Calculated properties

formula & space group & system & theory & remark & result & experiment \\
\hline
Hf₂ZnC & R-3m & - & DFT-HSE06 & - & N(E) within ~0.2 eV of EF 0.372 states/eV per atom; mean Fermi velocity ⟨vF⟩ 5.006 10⁵ m/s & - \\
MgCu₆Al & P-6m2 & neutral Al-on-Cu antisite defect (site 1 of 2), periodic cell with 24 atoms & DFT-HSE06 & doubtful & N(E) within ~0.4 eV of EF 0.268 states/eV per atom & - \\
Na2ScSbTe4 & P2/m & Ti substituting for Sb, 1 in 4 & DFT-r2SCAN & - & total spin moment ms of the cell 1 μB; largest local spin magnetic moment μ_spin 0.977 μB & - \\
In₂TeSe & P-6m2 & - & BEEF-vdW & - & ΔEf -0.42 eV atom⁻¹ & - \\
V₈Ni & I4/mmm & - & DFT-r2SCAN & - & ΔEf -0.07 eV atom⁻¹ & - \\
Mo2Ir3Rh3 & P-6m2 & Cu substituting for Ir, 1 in 9 & DFT-PBEsol & - & N(E) within ~0.4 eV of EF 0.749 states/eV per atom & - \\
Zn₅Cd₃S₂Se₄Te₂ & Cm & - & DFT-HSE06 & - & ΔEf -0.73 eV atom⁻¹ & - \\
Sc₆RuTe₂ & P31m & Mo dopant on a Sc site (11-fold site), sublattice concentration 1/18 & DFT-r2SCAN & - & substitution energy 2.14 eV & - \\
CaYS2 & P63/mmc & (11-20) surface, 5.8 Å film & DFT-HSE06 & doubtful: it includes the strain energy of another functional's geometry & specific surface energy 1.00 J/m² & - \\
HfNbCoSi₂ & C2/m & Ge dopant on a Si site (next to 3 Co, 4 Hf, 1 Nb and 1 Si), sublattice concentration 1/12 & DFT-HSE06 & - & N(E) within ~0.4 eV of EF 0.372 states/eV per atom & - \\
Ba₂Ag₃GaAl₄ & C222 & Sr dopant on a Ba site, sublattice concentration 1/6 & DFT-r2SCAN & - & substitution energy -0.15 eV & - \\
Mg₅Zn₃O₈ & P2/m & Sb dopant on a Mg site (site 2 of 3), sublattice concentration 1/10 & WC & doubtful: a missing or small moment may come from starting with too little spin, or none & calculated maximum gap around the Fermi energy 1.511 eV; calculated energy gap between occupied and unoccupied states 0.000 eV & - \\
Ti₄IrRh & P4/mmm & - & PET-OMAD-S (machine-learned potential) & - & lowest Γ-point phonon frequency excluding acoustic modes (imaginary reported as negative) 103.0 cm⁻¹ & - \\
vacancy-ordered double perovskite Cs₂SnBr₆ & Fm-3m & - & DFT-r2SCAN & - & ΔEf -1.57 eV atom⁻¹ & - \\
Mg2Cd2STe3 & P1 & Bi substituting for Te (next to 3 Cd and 1 Mg), 1 in 12 & LC-ωPBE & - & calculated energy gap between occupied and unoccupied states 5.124 eV; total spin moment ms of the cell 1 μB; largest local spin magnetic moment μ_spin 0.329 μB & - \\
K₂NaIrH₆ & Fm-3m & (110)-oriented surface, d_slab = 11.3 Å & HISS & - & valence band maximum below the vacuum level 5.46 eV & - \\
LaPtPdAl2 & P4/nmm & (100) surface, 6.5 Å film & DFT-HSE06 & - & E_vac − EF 3.74 eV & - \\
CoSn₂ & I4/mcm & Pb dopant on a Sn site, sublattice concentration 1/16 & DFT-HSE06 & - & N(E) within ~0.4 eV of EF 0.328 states/eV per atom & - \\
InGaZnO₄ & R3m & H dopant on a Ga site, sublattice concentration 1/4 & DFT-HSE06 & - & calculated maximum gap around the Fermi energy 2.201 eV; calculated energy gap between occupied and unoccupied states 0.000 eV; total spin moment ms of the cell 2 μB; largest local spin magnetic moment μ_spin 0.244 μB & undoped InGaZnO4 (phase not stated): band gap = 3.4 eV \\
ScZrS & P4/nmm & (100)-oriented surface, d_slab = 3.6 Å & DFT-HSE06 & doubtful: it includes the strain energy of another functional's geometry & specific surface energy 1.40 J/m² & - \\
Y₂Co₃RhB₄C₂ & C222 & - & DFT-PBEsol & - & V/N 10.8 Å³/atom & - \\
WIr₂In & P4/mmm & Al dopant on an In site, sublattice concentration 1/8 & DFT-r2SCAN & - & N(E) within ~0.4 eV of EF 0.440 states/eV per atom & - \\
VMnGaC & P-3m1 & neutral vacancy on the Mn sublattice, periodic cell with 32 atoms & DFT-PBEsol & - & N(E) within ~0.4 eV of EF 0.607 states/eV per atom; degree of spin polarisation around EF 5.92 %; total spin moment ms of the cell 13.94 μB; largest local spin magnetic moment μ_spin 2.017 μB & - \\
Co4ZnGa3 & P4/mmm & (110) surface, 4.0 Å film & DFT-PBEsol & - & specific surface energy 1.87 J/m² & - \\